Computed values

Crystal & Functional & Remark & Result \\
\hline
Sr2In2O5(100) (Ima2)/ZnSiAs2(101) (I-42d) junction & r2SCAN+rVV10 & - & work of separation (WoS) 1.16 J/m2; interfacial dipole -1.50 eV \\
ZrSi2(010) (Cmcm)/LaSF(001) (P4/nmm) junction & r2SCAN+rVV10 & this method failed a lab check: work of separation & work of separation (WoS) 1.32 J/m2 \\
TmAu(110) (Pm-3m)/Pd2Si(10-10) (P-62m) junction & r2SCAN+rVV10 & - & work of separation (WoS) 2.81 J/m2; shortest interfacial contact distance 2.56 Å; contact potential difference Φ(TmAu) − Φ(Pd2Si) -1.05 eV \\
P-43m Cu3TaSe4(110) on Pnma LaGaO3(100) & r2SCAN+rVV10 & - & work of separation (WoS) 0.77 J/m2; interfacial dipole 1.60 eV \\
Fm-3m CaF2(111) on Fd-3m Ge(111) & r2SCAN+rVV10 & - & work of separation (WoS) 0.34 J/m2; interfacial dipole -0.20 eV \\
P-43m Cu3TaTe4(100) on Fm-3m SrS(100) & r2SCAN+rVV10 & - & work of separation (WoS) 0.55 J/m2; interfacial dipole 1.02 eV \\
6H SiC(0001)B/GaN(111)A (F-43m) junction & r2SCAN+rVV10 & - & work of separation (WoS) 6.36 J/m2; shortest interfacial contact distance 1.81 Å; interfacial dipole 1.66 eV \\
Cmcm ZrSi2(010) on Fd-3m ZnGa2O4(100) & r2SCAN+rVV10 & this method failed a lab check: work of separation & work of separation (WoS) 2.55 J/m2 \\
Ni3Sn4(100) (C2/m)/ZnGeN2(120) (Pna2_1) junction & r2SCAN+rVV10 & this method failed a lab check: work of separation & work of separation (WoS) 1.83 J/m2 \\
B4C(010) (Cm)/SnSe(100) (Pnma) junction & r2SCAN+rVV10 & - & work of separation (WoS) 2.05 J/m2; interfacial dipole 0.80 eV \\
Mo2C(010) (Pbcn)/ZrSi(001) (Cmcm) junction & r2SCAN+rVV10 & - & work of separation (WoS) 3.90 J/m2; shortest interfacial contact distance 2.00 Å; contact potential difference Φ(Mo2C) − Φ(ZrSi) 0.60 eV \\
CsS(010) (Immm)/Si(111) (Fd-3m) junction & r2SCAN+rVV10 & - & work of separation (WoS) 0.71 J/m2; interfacial dipole -2.06 eV \\
Fd-3m Mg2GeO4(110) on Fm-3m NaCl(100) & r2SCAN+rVV10 & - & work of separation (WoS) 0.60 J/m2; interfacial dipole -0.11 eV \\
CaPtO3(010) (Cmcm)/BaTiO3(210) (P4mm) junction & r2SCAN+rVV10 & - & work of separation (WoS) 1.82 J/m2 \\
Ir(111) (Fm-3m)/SiC2N4(111) (Pn-3m) junction & r2SCAN+rVV10 & this method failed a lab check: work of separation & work of separation (WoS) 0.97 J/m2 \\
TiAl3(112) (I4/mmm)/Ga2S3(010) (Cc) junction & r2SCAN+rVV10 & this method failed a lab check: work of separation & work of separation (WoS) 0.63 J/m2 \\
F-43m AlSb(100) on I-42d CuInTe2(001), fit 3 & r2SCAN+rVV10 & - & interfacial separation energy per unit area 1.60 J/m2 \\
Nb3Te4(10-10) (P6_3/m)/Cu2O(110) (Pn-3m) junction & r2SCAN+rVV10 & this method failed a lab check: work of separation & work of separation (WoS) 1.48 J/m2 \\
In6S7(001) (P2_1/m)/BaTiO3(210) (P4mm) junction & r2SCAN+rVV10 & - & work of separation (WoS) 1.00 J/m2; interfacial dipole 1.56 eV \\
NbAs(001) (I4_1md)/LuMg(100) (Pm-3m) junction & r2SCAN+rVV10 & the work of separation and contact potential missed their lab checks & work of separation (WoS) 2.46 J/m2; contact potential difference Φ(NbAs) − Φ(LuMg) 1.25 eV \\
BaSrTi2O6(110) (I4mm) [perovskite (100)]/AlGaAs2(001) (P-4m2) [zincblende (100)] junction & r2SCAN+rVV10 & - & work of separation (WoS) 1.78 J/m2; interfacial dipole -0.52 eV \\
NbP(001) (I4_1md)/Ba3In2O6(001) (I4/mmm) junction & r2SCAN+rVV10 & this method failed a lab check: work of separation & work of separation (WoS) 0.49 J/m2 \\
Y3Al5O12(110) (Ia-3d)/CuAlO2(01-12) (R-3m) junction & r2SCAN+rVV10 & - & work of separation (WoS) 1.31 J/m2; interfacial dipole -0.59 eV \\
Pd(111) on Mo2C(101) (ζ-Fe2N structure) & r2SCAN+rVV10 & - & interfacial cleavage energy 3.71 J/m2; interfacial work of adhesion (bounded above by 2γ of the metal) 3.58 J/m2; contact angle 0 deg \\
Ni3S2(10-11) (R32)/CaAgP(10-10) (P-62m) junction & r2SCAN+rVV10 & this method failed a lab check: work of separation & work of separation (WoS) 1.54 J/m2 \\
As2Te3(100) (C2/m)/B4C(010) (Cm) junction & r2SCAN+rVV10 & - & work of separation (WoS) 1.69 J/m2; interfacial dipole -0.07 eV \\
AlPO4(10−12) (berlinite structure) with a W(110) overlayer & r2SCAN+rVV10 & this method failed a lab check: a work of adhesion's change between two substrates & interfacial cleavage energy 1.23 J/m2; interfacial work of adhesion (bounded above by 2γ of the metal) 1.23 J/m2; contact angle 133 deg \\
Ag(001) on TiO2(110) (rutile structure) & r2SCAN+rVV10 & this method failed a lab check: a work of adhesion's change between two substrates & interfacial cleavage energy 0.79 J/m2; interfacial work of adhesion (bounded above by 2γ of the metal) 0.79 J/m2; contact angle 113 deg \\
P4/mmm MnPt(001) on P-4m2 AlGaAs2(001) [zincblende (100)] & r2SCAN+rVV10 & this method failed a lab check: work of separation & work of separation (WoS) 2.12 J/m2 \\
Co(0001) (P6_3/mmc)/BP(111)B (F-43m) junction & r2SCAN+rVV10 & this method failed a lab check: work of separation & work of separation (WoS) 2.52 J/m2 \\
LaScO3(010) (orthorhombic perovskite structure) with a Bi(0001) overlayer & r2SCAN+rVV10 & this method failed a lab check: a work of adhesion's change between two substrates & interfacial cleavage energy 0.30 J/m2 \\
Fd-3m Si(100) on R-3 Ba2BiSbO6(01-12) & r2SCAN+rVV10 & - & work of separation (WoS) 2.21 J/m2; interfacial dipole 1.22 eV \\